DFT results

cubic GaAs, hydrogen-gallium pair (Hᵢ–Ga(As)), charge 0, spin 1/2, about Cs symmetry, nucleus: As with 4 Ga at 2.44 to 2.47 Å, 3.95 Å from the atom with the most spin, mean of 2 alike
functional: r2SCAN on HSE06 geometries
remark: the isotropic part lacks core polarization; in a test radical the isotropic part was over 25% off the all-electron value
Fermi contact hyperfine constant of ⁷⁵As: 35.0 MHz
⁷⁵As anisotropic hyperfine constant b (A∥ = a + 2b): 14.5 MHz